First-principles data

| crystal | space group | system | functional | remark | result | expt. |
|---|---|---|---|---|---|---|
| K2Sn2CTe | P3m1 | (11-20) surface, 5.7 Å film | DFT (PBEsol) | - | electronic density of states near the Fermi level (within about 0.2 eV) 0.245 states/eV per atom | - |
| ordered CdSe0.5Te0.5 | P3m1 | As substitutional on Te, 1 of 9 replaced | DFT (PBEsol) | - | lattice parameter along the a axis 4.410 Å; c-axis lattice parameter 7.299 Å; average distance from the dopant site to its 4 nearest neighbors 2.573 Å; relative variation of the volume per atom -1.401 % | - |
| ordered TiSe1.5Te0.5 | P3m1 | - | rev-vdW-DF2 | - | lattice parameter along the a axis 3.538 Å; c-axis lattice parameter 12.86 Å | - |
| Li2AuP | P63/mmc | Cd substitutional on Li, 1 of 16 replaced | AM05 | - | electronic density of states near the Fermi level (within about 0.4 eV) 0.134 states/eV per atom | - |
| TaSi3C4(11-20) | P3m1 | 4.7 Å thick | PET-OMat-S (machine-learned potential) | - | surface energy 2.21 J m⁻² | - |
| W2MoSi6 | Immm | (001) surface, 14.5 Å film | DFT-LDA | - | vacuum work function 5.15 eV | - |
| CsKAgInCl6 | F-43m | - | r2SCAN+D3(BJ) | doubtful | hole effective mass (harmonic mean over directions) 0.653 mₑ | - |
| cubic cadmium sulfide(110) | F-43m | 12.4 Å thick | SCAN | - | electron affinity 4.42 eV | CdS (P63mc): electron affinity = 4.5 eV (n-type) |
| InBSb2(11-20) | P3m1 | 8.1 Å thick | DFT (PBEsol) | - | IP 4.43 eV | - |
| MgHgZnTe3(11-20) | P3m1 | 6.7 Å thick | HSE06@PBE | - | computed lowest direct bandgap 2.255 eV | - |
| ordered NbTe1.5S0.5 | - | 2D sheet | r2SCAN meta-GGA | - | vacuum work function 5.30 eV | - |
| ordered Ga0.25Al0.75As(11-20) | P-3m1 | 7.5 Å thick | DFT (PBEsol) | - | mean nearest-neighbour (NN) spacing 2.577 Å; height difference between the highest and lowest nuclei in the film 6.898 Å; smallest interatomic separation 2.565 Å | - |
| Be5O4S | R3m | As substituting for S, 1 in 4 | DFT (PBEsol) | - | ΔE_sub 2.68 eV | - |
| ordered Ge0.5Si0.5O2 | Pmn21 | neutral Si-on-Ge antisite defect, 48 atoms per supercell, pure elements as reference | DFT (PBE) | doubtful: it includes the strain energy of another functional's geometry | defect formation energy -3.40 eV | - |
| θ-Al2Cu(101) | - | 9.5 Å thick | PET-OMat-S (machine-learned potential) | - | surface energy 1.06 J m⁻² | - |
| MgTe | Cmc21 | Bi substituting for Te, under +1.5% of biaxial strain in the (10-10) plane, 1 in 16 | MS2 | - | net μ_spin per cell 1 μB; largest on-site spin moment 0.417 μB | - |
| In4Al2As3Sb3 | P1 | neutral Sb-on-In antisite defect (site 4 of 4), periodic cell with 24 atoms | DFT (PBEsol) | - | average outward movement of the atoms coordinating the defect site 0.149 Å; maximum host-atom displacement 0.952 Å | - |
| boron nitride | - | neutral N monovacancy in a sheet, periodic cell with 32 atoms | r2SCAN meta-GGA | - | electron affinity 2.29 eV | - |
| Hg2SeTe | R3m | (11-20) surface, 4.6 Å film | RPBE | - | IP 4.96 eV | - |
| RbLi2CaSe4 | Cm | neutral Rb vacancy, 32-atom cell | DFT (PBE) | doubtful | electronic density of states near the Fermi level (within about 0.4 eV) 0.286 states/eV per atom | - |
| L12 AgAu3 | - | - | RPBE | - | atomic volume 18.9 Å^3/atom | - |
| ZrNi5 | F-43m | neutral Zr monovacancy, Zr-rich limit, 24-atom supercell | DFT (PBE) | - | defect formation energy 5.55 eV | - |
| SrIr2 | Fd-3m | neutral Ir vacancy, 24-atom cell, Sr-rich | DFT (PBEsol) | - | defect formation energy 0.83 eV | - |
| cubic perovskite CaSnO3 | Pm-3m | K substituting for Ca, 1 in 8 | DFT (PBE) | - | lattice parameter along the a axis 4.072 Å; average distance from the dopant site to its 12 nearest neighbors 3.010 Å; relative variation of the volume per atom 0.648 % | - |